a free-standing (001) film of 6 cation layers cut from polar orthorhombic (Pca21) Hf0.5Zr0.5O2, polar axis c, Hf and Zr in alternate planes, with 1 × (NH2⁻ added on the positive face and H⁺ added on the negative face) per 26 Å² cell
functional: LDA on r²SCAN+rVV10 geometries
remark: not checked against measurements; rough, as the bare film leaves this phase
energy change from the bare film (per pair of charges put on the faces, taking up NH3, negative if favorable): -1.413 eV

substrate-free HfO2 film with a thickness of 8 cation layers, cut parallel to the (101) plane of the polar Pca21 crystal, polar axis c, in-plane lattice relaxed, with areas as cut, with 1 × (OH⁻ added on the positive face and H⁺ added on the negative face) per 36 Å² cell
functional: r²SCAN+rVV10
remark: not checked against measurements; rough, as the bare film leaves this phase
energy change from the bare film (per pair of charges put on the faces, taking up H2O, negative if favorable): -0.286 eV

substrate-free ZrO2 film with a thickness of 3 cation layers, cut parallel to the (001) plane of the polar Pca21 crystal, polar axis [001], positive face: F⁻ added, negative face: O → F, 1 each per 27 Å²
functional: LDA on r²SCAN+rVV10 geometries
remark: not checked against measurements; rough, as the bare film leaves this phase
energy change from the bare film (per pair of charges put on the faces, taking up HF and giving off H2O, negative if favorable): -1.959 eV